DFT results

r2SCAN ΔSCF run on wurtzite AlN [P63mc], Li on Al's site next to Y on Al's site, charge -2, atom: N with 2 Al at 1.78 Å, 1 Li at 2.03 Å and 1 Y at 2.08 Å, 2.0 Å from the defect (remark: such values missed their lab check) finished: N 1s core-level shift (CLS) referenced to the ideal bulk crystal = -2.63 eV, initial-state component of the nitrogen 1s XPS chemical shift, referenced to the defect-free host = -2.39 eV, core-hole screening component of the nitrogen 1s XPS chemical shift vs. the defect-free crystal = -0.24 eV
HSE06 ΔSCF run on Si3N4 on the polar faces of Al0.25Ga0.75N, N atom (bonded to 4 Si at 1.82 to 1.99 Å; 4.8 Å from the defect's centre; 3.6 Å into the amorphous Si3N4 from the interface at the metal face (0001) of Al0.25Ga0.75N) at an N vacancy (charge +3; 1.2 Å into the amorphous Si3N4 from the interface at the metal face (0001) of Al0.25Ga0.75N) in a stack (remark: atoms' shifts narrowly missed their lab check; one small model of the interface; includes this model's interface dipole) finished: N 1s CLS vs. the mean BE in the defect-free Al0.25Ga0.75N interior = 2.38 eV
RPBE ΔSCF on r2SCAN+rVV10 geometries run on Al(111) (clean surface), N atom (in C6H14N; bonded to 2 C, and to Al of the surface) of the adsorbed product of the step SiH3(NiPr2) → SiH3* + NiPr2*, coverage 0.91 per nm² (remark: not checked against measurements; the product may have lower forms) finished: vacuum-referenced N 1s BE shift (adsorbate-free substrate's work function added) from the gas-phase SiH3(NiPr2) value for N with bonds to 2 C and Si = -2.55 eV
PBEsol ΔSCF on r2SCAN+rVV10 geometries run on Pt(111) (clean surface), N atom (bonded to 2 C and Si, and to Pt of the surface; one of 2 alike) of intact adsorbed SiMe2(NMe2)2, coverage 0.94 per nm² (remark: not checked against measurements) finished: N 1s CLS (reference: N bonded to 2 C and Si in gaseous BDMADMS, adsorbate-free surface WF added) = 1.48 eV
PBEsol ΔSCF on r2SCAN+rVV10 geometries run on bare Cu(111), N atom (in CH3N; bonded to C, and to 3 Cu of the surface) of the adsorbed product of the step NMe2* → NMe* + CH3* (earlier: NMe2 is adsorbed alone), coverage 1.14 per nm² (remark: not checked against measurements; the product may have lower forms) finished: core-level N 1s binding-energy shift (relative to N bonded to H and 2 C in gaseous HNMe2, after adding the adsorbate-free surface's work function) = -3.22 eV
r2SCAN ΔSCF on r2SCAN+rVV10 geometries run on OH-terminated m-ZrO2(-111) (4.5 bridging OH nm⁻²), N atom (in C16H41HfN4; bonded to 2 C and Hf; N-C 1.45 to 1.46 Å, N-Hf 2.06 Å; one of 2 alike) of reacted Hf(NEt2)4 (turned into C16H41HfN4 (with H from the slab, on O)), coverage 0.56 per nm² (remark: not checked against measurements; other products may be lower) finished: ΔBE(N 1s) relative to N bonded to 2 C and Hf in Hf(NEt2)4(g) = -0.66 eV, initial-state part of the N 1s shift (relative to N bonded to 2 C and Hf in gaseous Hf(NEt2)4) = 0.12 eV, final-state (screening) part of the N 1s shift (relative to N bonded to 2 C and Hf in gaseous Hf(NEt2)4) = -0.78 eV
PBEsol ΔSCF on r2SCAN+rVV10 geometries run on hydroxylated α-Al2O3(0001) slab carrying 15.3 bridging OH groups per square nanometer of surface, N atom (in C4H13AlNO; bonded to 3 C and Al) of the adsorbed product of the step O-AlH2(NEtMe2)* + H2O → O-AlH(OH)(NEtMe2)* + H2 (earlier: AlH3(NEtMe2) binds at O-H and loses H as H2), coverage 0.73 per nm² (remark: not checked against measurements; the product may have lower forms) finished: core-level N 1s binding-energy shift (relative to N bonded to 3 C and Al in gaseous AlH3(NEtMe2)) = -2.18 eV
r2SCAN ΔSCF on r2SCAN+rVV10 geometries run on OH/H-terminated Ge(100)-(2×1) (one of each per dimer, all OH on the same side of the dimer row), N atom (in C8H25HfN4; bonded to 2 C and Hf; one of 2 alike) of reacted Hf(NMe2)4 (turned into C8H26HfN4O (with H2O from the slab, on Ge and O)), coverage 0.78 per nm² (remark: not checked against measurements; other products may be lower) finished: N 1s XPS chemical shift vs. N bonded to 2 C and one Hf in gaseous tetrakis(dimethylamido)hafnium = -1.25 eV, N 1s core-level shift in the initial-state approximation, referenced to N bonded to 2 C and Hf in gas-phase Hf[N(CH3)2]4 = -0.03 eV, core-hole screening contribution to the N 1s core-level shift with respect to N bound to 2 C and Hf in gas-phase TDMAH = -1.22 eV
HSE06 ΔSCF on r2SCAN geometries run on h-boron nitride, oxygen replacing nitrogen next to the hydrogen interstitial, at the measured lattice, charge 0, atom: N with 3 B at 1.42 to 1.49 Å, 2.3 Å from the defect (remark: such values missed their lab check) finished: N 1s core-level shift (CLS) referenced to the ideal bulk crystal = -0.56 eV
HSE06 ΔSCF on r2SCAN geometries run on hexagonal lanthanum(III) oxide, hafnium replacing lanthanum next to nitrogen replacing oxygen, charge 0, on the O site with 4 La at 2.37 to 2.45 Å, atom: N with 1 Hf at 1.96 Å and 3 La at 2.39 Å, part of the defect (remark: such values missed their lab check) finished: N 1s core-level binding energy shift relative to substitutional N on the O site in charge state -1 = 0.87 eV
HSE06 ΔSCF run on Si3N4 on the polar faces of GaN, N atom (bonded to 3 Si at 1.75 to 1.86 Å; 3.3 Å from the defect's centre; 2.8 Å into the amorphous Si3N4 from the interface at the N face (000-1) of GaN) at interstitial H (charge +1; 0.2 Å into the amorphous Si3N4 from the interface at the N face (000-1) of GaN) in a stack (remark: atoms' shifts narrowly missed their lab check; one small model of the interface; includes this model's interface dipole) finished: N 1s CLS vs. the mean BE in the defect-free GaN interior = 0.93 eV
RPBE ΔSCF on r2SCAN+rVV10 geometries run on clean cubic TaN(100) in a distorted geometry, N atom (in C2H6N; bonded to 2 C, and to Ta of the surface) of reacted Sn(NMe2)4 (split into C6H18N3Sn (on Ta) and C2H6N (on Ta)), coverage 0.65 per nm² (remark: not checked against measurements; the thin slab distorts; the surface is metastable, as it has a lower form; the slab is probably too thin, so it may be 0.4 eV off; other products may be lower) finished: work-function-corrected N 1s binding energy shift (adsorbate-free surface Φ added) from N bonded to 2 C and Sn in tetrakis(dimethylamido)tin(IV) vapour = -1.89 eV
HSE06 ΔSCF on r2SCAN geometries run on wurtzite gallium mononitride, magnesium replacing gallium next to silicon replacing gallium, charge 0, atom: N with 1 Si at 1.74 Å, 2 Ga at 1.97 to 1.98 Å and 1 Mg at 2.09 Å, 1.7 Å from the defect (remark: such values missed their lab check) finished: N 1s core-level shift (CLS) referenced to the ideal bulk crystal = -0.04 eV
PBEsol ΔSCF on HSE06 geometries run on Al0.25Ga0.75N coherently grown on (0001)-oriented GaN, N atom (bonded to 4 Ga at 1.91 to 1.99 Å; 2.3 Å from the defect's centre; 1.6 Å into the GaN from the interface at the Ga face (0001) of GaN) at interstitial H (charge -1; 2.9 Å into the GaN from the interface at the Ga face (0001) of GaN) in a stack (remark: atoms' shifts narrowly missed their lab check; one small model of the interface; the alloy is an ordered stand-in) finished: defect-induced shift in the N 1s binding energy of the same atom = -0.54 eV, contribution of initial-state effects to the nitrogen 1s XPS shift compared with the same atom without the defect = -0.49 eV, final-state component of the N 1s CLS vs. the same atom in the defect-free cell = -0.05 eV
HSE06 ΔSCF on r2SCAN+rVV10 geometries run on hydroxyl-covered m-HfO2(-111) with terminal OH at 2.3/nm², bridging OH at 2.3/nm² and H2O at 2.3/nm², N atom (in C6H18N3Zr; bonded to 2 C and Zr, and to Hf of the surface) of the adsorbed product of the step O-H* + Zr(NMe2)4 → O-Zr(NMe2)3* + HNMe2, coverage 0.76 per nm² (remark: not checked against measurements; the product may have lower forms) finished: core-level shift (CLS) of N 1s relative to N with 2 C and one Zr as bonded neighbours in the isolated Zr(NMe2)4 molecule = 0.30 eV
PBEsol ΔSCF on r2SCAN+rVV10 geometries run on α-cristobalite SiO2(101) with 4.9 single silanols per nm², N atom (in C11H24N3Zr; bonded to 2 C and Zr; accepting an H bond from O; one of 2 alike) of reacted ZrCp(NMe2)3 (turned into C11H24N3Zr (with H from the slab, on O)), coverage 0.61 per nm² (remark: not checked against measurements; other products may be lower) finished: nitrogen 1s core-level binding-energy shift relative to gas-phase CpZr(NMe2)3 N bonded to 2 C and Zr, averaged over 3 atoms = 0.24 eV